Computed values

[r2SCAN meta-GGA] SrPbHf2S4O2 (Imm2): bulk modulus = 81 GPa
[GGA-PBEsol] La2SSeH2 (P-3m1), with the lattice vectors of Y2SSeH2: static dielectric constant = 12.5
[r2SCAN meta-GGA] Pb2Ge2STe3 (R3m) (remark: without LO-TO splitting): highest zone-center phonon = 203 cm-1
[HSE06 hybrid DFT] SrCuSeF (P4/nmm), +2% uniaxial strain along [110]: mean transverse strain = -0.692 %
[PET-MAD-S 1.6 (machine-learned potential)] Mg3CdF8 (Immm): formation energy = -3.49 eV/atom
[EAM (force field)] WPt (P-1) (remark: doubtful): shear modulus (Hill average) = 29.51 GPa, Young's modulus (Hill average) = 83.53 GPa, Poisson's ratio (Hill average) = 0.415, longitudinal speed of sound in a polycrystal = 3.267 km/s, transverse speed of sound in a polycrystal = 1.244 km/s, elastic Debye temperature = 165.1 K
[GGA-PBEsol] CoNiCuSn2 (P3m1) (remark: without LO-TO splitting): highest zone-center phonon = 272 cm-1
[HSE12s] Pd8TeS (P-4), -2.4% biaxial strain parallel to (001): volume = 15.6 Å³/atom
[r2SCAN meta-GGA] BaCaNi2Si2 (P4mm): volume = 23.3 Å³/atom
[HSE12+SOC] CaAu2Ga3 (P6/mmm): computed band gap = 0.00 eV
[PET-OMat-S (machine-learned potential)] Hg4TeSe3 (P-43m): volume = 32.3 Å³/atom
[SevenNet-0 (machine-learned potential)] BaSeBr (Immm): bulk modulus = 22 GPa
[SOGGA] Ga4NAs3 (Pmm2): computed band gap = 0.00 eV
[HSE06 hybrid DFT] AgAlSTe (I212121), on the lattice of AgGaSTe: computed band gap = 1.91 eV
[r2SCAN+SOC] Ti2CuAl3 (Cmmm), with the lattice vectors of Ti2PtAl3: density of states within about 0.2 eV of the Fermi level = 0.502 states/eV per atom
[vdW-DF] W3V (P4/mmm) (remark: doubtful): density of states within about 0.2 eV of the Fermi level = 0.416 states/eV per atom
[SCAN] AlCoB (P4/nmm) (remark: doubtful: it includes the strain energy of another functional's geometry): formation energy = -0.25 eV/atom
[SOGGA] Mg2LaAs2 (P-3m1): density of states within about 0.2 eV of the Fermi level = 0.367 states/eV per atom
[MACE-MPA-0 (machine-learned potential)] Sn5STe4 (R-3m): formation energy = -0.32 eV/atom
[HSE06 hybrid DFT] Ta2Ti3VC3 (P3m1): density of states within about 0.2 eV of the Fermi level = 0.523 states/eV per atom
[SevenNet-0+D3(BJ) (machine-learned potential)] Ca2BiSbO6 (C2/m): lowest optical phonon at the zone centre (negative if imaginary) = 38.29 cm⁻¹
[DFT-LDA] SrAuSn (P4/nmm) (remark: doubtful: it includes the strain energy of another functional's geometry): formation energy = -0.67 eV/atom
[PET-OMat-S (machine-learned potential)] W2CoRu5 (I4/mmm): shear modulus (Hill average) = 150.9 GPa, Young's modulus (Hill average) = 385.7 GPa, elastic constant C11 = 524.0 GPa, elastic constant C12 = 107.7 GPa, elastic constant C13 = 232.5 GPa, elastic constant C33 = 412.2 GPa
[HSE06 hybrid DFT] Sn5S4Se (R-3m): volume = 25.0 Å³/atom